Relaxed structures from a DFT study of interstitial Si near the interface of SiO2 on Si3N4

They can include metastable forms and reference structures, such as a clean host or a free molecule. Learned potentials proposed many of the starting structures, and made any amorphous part.

A periodic cell (H22N162O150Si195, charge +2), relaxed in HSE06:
529
Lattice="11.3 11.3 0 -11.3 11.3 0 0.0291 0.0511 25.4063" pbc="T T T"
O 6.305 10.118 0.137
O -4.988 10.152 0.132
Si -4.411 8.635 0.217
Si 6.867 8.597 0.249
N 1.79 6.439 0.335
Si -8.076 9.729 0.301
Si 3.235 9.705 0.303
O -0.783 10.591 0.333
O 10.489 10.567 0.337
N 1.807 17.766 0.349
O -2.289 5.905 0.358
N -0.572 7.872 0.432
O -2.258 17.144 0.414
N -0.57 19.152 0.453
Si -1.646 2.246 0.7
Si -1.662 13.54 0.69
O 4.993 5.899 0.813
N 4.202 8.342 0.813
N -7.091 8.37 0.79
O 5.012 17.23 0.777
O -0.19 2.934 0.939
N 1.692 9.251 0.871
O -0.211 14.241 0.918
N 1.686 20.564 0.876
Si 1.166 13.332 1.047
Si 1.173 2.006 1.095
N -7.517 11.143 1.093
N 3.788 11.13 1.078
Si -5.169 16.085 1.105
Si 6.135 16.104 1.079
N -2.978 3.096 1.292
Si -5.785 10.909 1.28
Si 5.522 10.9 1.278
N -2.992 14.385 1.295
Si 3.492 15.137 1.322
Si 3.49 3.819 1.361
Si -1.286 6.622 1.405
Si -1.272 17.906 1.438
N -5.025 12.331 1.635
N 6.282 12.33 1.61
O -8.739 13.839 1.739
O 2.56 13.856 1.683
N 5.101 14.816 1.716
N 6.63 7.949 1.841
N -4.655 7.971 1.804
N -2.023 12.169 1.841
N 9.275 12.171 1.838
N -6.202 14.804 1.758
Si -0.664 11.132 1.888
Si 10.622 11.12 1.892
N -0.096 5.515 2.007
Si 1.528 6.127 1.964
N -0.071 16.81 2.025
Si 1.544 17.438 1.972
Si -3.515 12.888 2.082
Si 7.787 12.897 2.071
N 0.676 0.874 2.241
N 0.685 12.198 2.215
Si -6.253 8.418 2.35
N 2.742 16.275 2.336
N 2.719 4.966 2.35
N -4.182 5.291 2.427
Si 5.035 8.408 2.375
N -4.185 16.573 2.448
Si 1.316 9.194 2.567
Si 1.314 20.498 2.573
Si -5.768 13.445 2.745
Si 5.531 13.456 2.703
Si -3.26 3.898 2.792
N 5.207 10.05 2.796
N -6.087 10.052 2.796
Si -3.254 15.186 2.8
Si -3.896 6.937 2.939
N -2.143 7.128 2.891
H -1.012 9.06 2.929
N -0.299 9.78 2.866
Si -7.533 11.017 2.891
Si 3.761 11.017 2.87
N -2.148 18.396 2.922
H -1.014 20.342 2.943
N -0.309 21.067 2.865
Si -3.904 18.213 2.966
N 1.48 7.545 3.065
N 1.483 18.85 3.076
N -4.205 13.836 3.42
N 7.082 13.848 3.402
H 3.646 18.175 3.448
Si -0.326 4.637 3.463
H 3.624 6.883 3.473
N -8.911 10.187 3.52
N 2.387 10.189 3.516
Si -0.312 15.929 3.473
N 4.313 12.568 3.608
N -1.817 3.875 3.741
N -6.888 7.494 3.665
N 4.393 7.495 3.695
N -6.982 12.56 3.659
N 0.884 14.737 3.742
N -1.807 15.162 3.743
Si 0.697 1.704 3.837
N 0.861 3.436 3.754
Si 0.711 13.011 3.821
Si 2.388 15.548 3.836
Si 2.368 4.244 3.856
H -1.579 1.905 4.117
H -1.575 13.152 4.088
N -0.849 1.298 4.453
Si -1.643 6.756 4.53
N -0.823 12.605 4.474
N -0.147 6.021 4.647
N -4.47 7.414 4.565
N 6.814 7.367 4.595
Si -1.653 18.01 4.56
N 2.397 5.675 4.733
Si 1.337 6.932 4.707
N 2.404 16.97 4.725
N -0.141 17.305 4.663
Si 1.341 18.227 4.716
N -9.349 12.453 4.906
N 1.969 12.462 4.888
N 3.416 3.537 5.01
N 3.451 14.842 4.976
N -2.857 5.599 5.118
Si -6.054 7.241 5.137
Si -9.418 10.729 5.096
Si 1.89 10.743 5.092
Si -7.788 13.172 5.111
Si 3.533 13.179 5.062
Si 5.228 7.219 5.163
H -3.9 13.764 5.18
H 7.454 13.76 5.165
N -2.867 16.85 5.154
Si -2.274 4.057 5.446
Si -2.279 15.308 5.449
N 0.341 10.472 5.726
N 0.317 21.734 5.681
N -2.031 7.834 5.847
Si 10.27 11.62 5.776
Si -1.006 11.659 5.824
Si -3.51 6.898 5.91
N 8.091 14.018 5.93
Si 3.315 16.304 5.94
Si -3.533 18.144 5.942
N -2.053 19.071 5.87
Si 3.277 5.003 5.968
N 4.827 5.699 6.049
N -3.277 14.022 5.958
N 4.86 17.009 6.002
N 1.842 7.725 6.192
N 1.862 19 6.205
N -8.257 10.159 6.257
N 3.041 10.182 6.27
N -2.374 10.739 6.318
H 5.567 10.696 6.25
N 8.922 10.671 6.269
H -0.392 16.212 6.304
H -0.478 5.04 6.387
N -6.235 8.308 6.541
H -5.78 10.698 6.467
N 5.046 8.309 6.551
N 4.199 12.848 6.633
N -1.085 15.537 6.609
N -1.148 4.33 6.66
N -7.163 12.856 6.708
Si -7.949 8.537 6.785
Si 3.333 8.549 6.78
Si -1.996 9.134 6.909
Si 4.334 11.145 6.885
Si -2.013 20.382 6.896
Si -7.063 11.155 6.992
N -0.61 0.864 7.326
N 2.234 5.202 7.377
N -4.295 6.599 7.384
Si 0.387 10.705 7.428
N -0.556 12.189 7.372
N 2.297 16.463 7.371
Si 5.802 16.611 7.391
N -4.333 17.878 7.42
Si 0.333 21.963 7.383
Si -3.899 13.828 7.532
Si 7.473 13.806 7.503
N 6.074 14.883 7.548
Si -5.554 16.607 7.457
Si 1.796 6.831 7.723
Si 8.001 10.904 7.735
N -5.298 14.878 7.661
Si 1.838 18.096 7.729
Si -4.972 8.175 7.836
Si 6.302 8.17 7.848
N -3.598 9.205 7.765
N 7.683 9.178 7.756
Si -3.334 10.942 7.777
N 6.817 12.166 7.833
N -4.541 12.206 7.94
N -0.519 9.351 7.984
Si 4.704 13.883 7.987
N -0.559 20.603 7.955
Si -6.685 13.883 8.1
Si -1.088 3.823 8.248
N -9.712 11.544 8.166
Si -1.059 15.117 8.22
N 0.536 3.183 8.3
N 3.133 7.728 8.309
N 1.602 11.573 8.328
N 0.571 14.473 8.324
N 3.169 19 8.312
Si 0.477 1.518 8.427
N -2.413 2.741 8.518
Si 0.464 12.829 8.524
N -2.442 14.1 8.488
Si 1.9 4.103 8.634
N 4.289 10.87 8.613
Si 1.968 15.353 8.621
N -7.137 10.875 8.718
N 4.923 16.85 8.828
N 4.867 5.589 8.885
N 0.561 7.018 8.943
N 3.277 14.345 8.859
N -8.091 14.435 8.897
N 0.596 18.276 8.934
N 8.829 11.195 9.22
N -2.463 11.251 9.241
Si -5.701 11.716 9.24
Si 5.716 11.716 9.162
Si 0.278 8.671 9.316
Si 0.23 19.922 9.292
Si -6.991 7.029 9.406
Si 4.25 7.069 9.437
Si 2.725 10.932 9.427
N -5.682 8.165 9.452
N 5.565 8.206 9.468
Si -8.75 11.004 9.45
N -1.129 4.91 9.574
Si 9.357 12.798 9.611
Si -2.067 12.898 9.623
N 5.265 13.26 9.583
N -1.091 16.186 9.555
H -6.06 16.335 9.646
H 5.351 16.331 9.586
N -6.276 13.198 9.726
N 1.784 9.548 9.926
H -2.001 16.389 9.94
N 1.666 20.87 9.872
N -0.266 1.304 9.993
H -2.025 5.014 10.025
N -0.369 12.743 10.078
N 1.699 16.136 10.14
N 1.637 4.889 10.16
Si 0.186 5.805 10.173
Si 0.238 17.061 10.168
N -4.912 10.68 10.298
N 6.412 10.724 10.338
Si -7.809 13.641 10.428
Si 3.801 13.656 10.355
Si 8.012 11.209 10.71
Si -3.365 11.251 10.681
N -8.949 12.327 10.695
Si -5.473 9.16 10.83
Si 5.809 9.205 10.829
N 2.967 12.147 10.761
N -0.411 8.829 10.895
N -3.156 12.986 10.944
N -0.431 19.999 10.881
N 3.772 6.586 11.037
H -2.531 7.203 10.963
N 8.398 12.898 11.02
N 3.857 17.812 10.992
H -2.555 18.375 11.013
Si 2.844 5.097 11.341
Si 2.93 16.355 11.288
Si 0.591 0.888 11.39
Si 1.121 9.352 11.496
Si 1.133 20.537 11.46
Si -0.022 12.342 11.644
N 3.75 14.827 11.645
Si -1.369 7.672 11.728
N -7.748 14.845 11.721
Si -1.376 18.863 11.744
N -0.193 6.372 11.79
N -0.178 17.573 11.805
O -4.281 8.819 11.923
O 6.951 8.772 11.929
N -6.869 9.165 11.894
N 4.391 9.26 11.934
N 0.877 10.932 12.145
Si -7.567 7.632 12.286
Si 3.672 7.718 12.32
N -10.435 10.694 12.275
N 8.611 10.788 12.296
N -2.748 10.946 12.287
Si 2.284 11.883 12.292
N 2.008 19.336 12.391
N 1.966 8.168 12.492
Si 9.02 12.5 12.538
Si -2.685 12.688 12.538
N -0.582 1.612 12.636
N -1.074 13.21 12.661
O 1.311 13.198 12.687
O 2.213 16.763 12.697
O 2.171 5.551 12.77
Si 1.063 6.726 12.899
O 5.709 16.066 12.876
Si 1.109 17.936 12.885
Si 7.355 9.93 13.026
Si -3.953 10.003 13.025
O -5.807 16.033 12.984
N -5.338 11.082 13.067
N 6.014 11.064 13.143
Si 4.563 14.944 13.198
N -1.732 8.306 13.276
Si -6.779 10.2 13.314
Si 4.518 10.315 13.302
Si -6.953 14.883 13.288
N -1.809 19.504 13.293
O 3.3 11.394 13.436
H -1.181 9.13 13.482
O -8.131 11.053 13.538
H -1.183 20.26 13.55
N -6.653 7.031 13.707
N 4.684 7.175 13.728
O 7.957 12.961 13.722
O -3.643 13.146 13.749
O -6.244 13.495 13.657
O 5.322 13.602 13.687
Si -9.7 10.734 13.804
Si 0.041 13.724 13.812
Si -5.253 6.004 13.871
Si 5.955 5.969 13.912
O -3.825 6.814 13.864
O -3.874 17.991 13.858
Si -5.096 12.463 14.04
Si 6.434 12.491 14.022
Si 0.059 1.903 14.172
O 1.108 3.118 14.238
O 0.712 15.127 14.198
O 3.481 15.313 14.401
O 0.657 6.949 14.461
Si -2.884 8.004 14.509
O 0.749 18.171 14.46
Si -2.97 19.197 14.511
O -10.417 11.888 14.632
O 3.466 3.88 14.653
N 7.323 9.339 14.665
N -3.774 9.479 14.657
O 1.336 20.716 14.671
N -6.51 9.497 14.884
O 1.669 9.444 15.108
N 4.436 9.674 15.116
O -0.624 13.059 15.094
Si -6.845 7.871 15.206
Si 2.06 15.09 15.167
O -1.084 2.156 15.265
O -5.076 5.187 15.27
Si 4.411 7.84 15.27
O -5.21 16.529 15.351
Si 1.44 19.302 15.423
Si 2.16 3.325 15.469
Si 1.449 7.856 15.528
O -5.099 11.806 15.529
O 6.276 11.839 15.529
Si -5.091 10.151 15.63
O 2.112 13.503 15.567
O 2.972 7.345 15.75
Si 6.187 10.207 15.696
O 2.965 18.895 15.721
O -2.126 7.755 15.914
O -2.213 19.036 15.924
Si 2.762 10.259 16.026
O -8.897 13.19 16.238
O -5.776 7.352 16.323
O 5.516 7.426 16.387
O 1.613 16.011 16.438
O 1.453 4.36 16.536
Si -4.987 5.972 16.68
Si 2.002 12.378 16.731
Si -0.719 13.06 16.708
O -0.959 16.955 16.822
Si -5.052 17.286 16.765
Si -1.043 1.932 16.861
O -0.898 5.683 16.896
O 0.791 19.48 16.882
O 0.789 7.805 16.986
O 0.453 11.995 17.077
O -2.232 12.751 17.119
Si -2.01 6.798 17.224
O -5.122 9.841 17.216
O 8.788 12.723 17.228
Si -2.051 18.077 17.227
O 0.126 0.921 17.286
O -3.518 6.196 17.31
O 6.135 9.94 17.281
O -0.311 14.484 17.304
O -3.561 17.479 17.346
O -9.318 10.521 17.431
Si -9.569 12.154 17.355
Si 0.228 15.995 17.359
Si 0.15 4.62 17.513
O 2.567 9.624 17.521
O -0.727 3.283 17.652
O 5.543 16.345 17.705
O -5.807 16.361 17.805
O 2.589 13.007 18.079
Si 1.226 20.515 18.08
Si 1.378 8.719 18.207
Si -3.153 13.006 18.436
O -6.511 13.998 18.42
O 4.959 14.021 18.397
O -3.907 14.454 18.418
O -4.278 11.893 18.518
O -1.615 7.517 18.631
Si -5.337 10.703 18.575
Si 8.041 13.031 18.617
O 7.456 14.544 18.639
O -1.627 18.795 18.62
Si 5.871 10.738 18.688
O -6.787 11.385 18.733
O 4.409 11.409 18.749
O -8.935 12.773 18.706
Si -5.374 15.104 18.728
O -0.19 20.965 18.734
O 0.067 9.502 18.754
O 6.865 11.972 18.767
Si 5.984 15.211 18.75
O 0.454 16.392 18.885
O 0.567 5.056 19.002
Si 3.931 12.94 18.967
Si -7.38 12.833 19.134
O 2.122 19.68 19.163
O 2.106 7.863 19.329
Si -1.197 8.805 19.542
Si -1.306 20.111 19.544
O -2.154 12.767 19.671
O 8.565 9.517 19.782
O -2.579 9.608 19.752
O 9.087 12.718 19.787
O -5.116 9.795 19.894
O 6.05 9.782 19.972
O -5.368 15.751 20.204
O 5.872 15.974 20.155
O 3.869 17.855 20.165
O 3.952 6.313 20.36
O 3.704 13.35 20.494
Si 0.682 16.283 20.483
Si 2.534 18.752 20.45
Si 0.779 4.783 20.587
O 1.906 3.626 20.709
Si 2.604 7.151 20.687
O -7.327 13.216 20.695
O 1.76 15.098 20.656
Si -3.798 9.803 20.833
Si 7.392 9.756 20.893
O 1.327 17.728 20.869
Si 4.878 16.906 21.032
O -0.687 19.989 21.049
O -0.627 8.693 21.065
Si 4.998 5.364 21.167
O 1.418 6.159 21.184
Si -2.24 12.259 21.21
O -0.62 4.366 21.331
Si 8.979 12.204 21.315
O -0.677 15.873 21.311
Si 3.066 14.52 21.403
O 7.681 11.227 21.549
O -3.537 11.291 21.467
Si -8.117 14.348 21.527
O -0.961 11.336 21.57
O 10.256 11.289 21.646
O 2.896 19.716 21.709
O 2.95 8.293 21.785
O 4.003 15.777 21.804
O 4.132 4.276 21.995
O -5.516 6.528 21.979
O 7.268 8.592 22.001
O -3.936 8.652 21.965
O -2.286 13.674 21.995
O 5.92 6.306 22.072
Si -0.379 9.93 22.123
O 8.951 13.603 22.126
Si -0.441 21.184 22.153
O 1.212 10.193 22.309
O 1.133 21.506 22.352
Si -1.254 3.438 22.534
Si -1.251 14.838 22.468
O 2.661 13.764 22.747
O -8.651 13.604 22.828
Si 6.857 7.306 22.92
Si -4.458 7.376 22.855
Si 2.241 9.132 22.965
Si -9.09 9.167 22.959
O 0.009 13.992 22.992
O -0.016 2.579 23.09
O -3.203 6.43 23.262
O -3.123 17.779 23.359
O -1.098 9.484 23.494
O -1.149 20.696 23.514
Si 1.433 2.843 23.713
O -1.962 4.277 23.725
O 1.493 4.522 23.749
Si 1.439 14.249 23.659
O -1.984 15.564 23.716
O 1.487 15.926 23.719
O 1.283 8.122 23.796
O 1.294 19.417 23.796
O 3.686 6.481 24.015
O 3.693 17.837 23.997
O -8.072 9.811 24.054
O 3.255 9.779 24.059
Si -2.959 5.333 24.442
N 6.118 7.739 24.402
N -5.164 7.789 24.366
Si -2.938 16.621 24.487
Si 2.543 5.446 24.592
Si 2.554 16.808 24.58
H -1.766 13.091 24.732
H 9.548 13.094 24.745
O 1.546 13.208 24.896
O 1.558 1.823 24.962
O -4.371 4.748 25.024
O -4.369 16.057 25.047
Si 4.706 7.127 25.142
Si -6.572 7.169 25.113
Si -1.316 9.278 25.078
Si -1.341 20.54 25.106
O 3.363 4.195 25.217
O 3.36 15.536 25.181
O -2.843 8.904 25.306
Si 1.084 7.97 25.384
O 8.442 8.852 25.367
Si 1.083 19.282 25.389
